First-principles data

We ran r2SCAN with semicore states on an O atom (bonded to 2 In and 1 Zn at 1.90 to 2.08 Å) in low-density a-InGaZnO4 (ρ = 5.24 g/cm³) (undefected host, quenched structure no. 8) (remark: such values missed their lab check; a learned potential made the glass) and found that its C_Q(¹⁷O) is 4.77 MHz. When an O atom (bonded to 1 In, 1 Ga and 1 Zn; 3.16 Å from the defect) at interstitial H (charge -1; as a hydroxyl; nearest metals In at 2.6 Å, In at 2.6 Å, In at 2.8 Å, Zn at 3.1 Å and In at 3.2 Å) in In-Ga-Zn oxide (amorphous, 2:2:1 metal atomic ratio) is calculated with r²SCAN (remark: such values missed their lab check; a learned potential made the glass; metals trap two of the electrons, and in HSE06 such forms are almost never as stable as charge +1; includes a lasting rearrangement of the glass), the C_Q(¹⁷O) is 4.42 MHz and the quadrupolar asymmetry parameter η_Q is 0.52.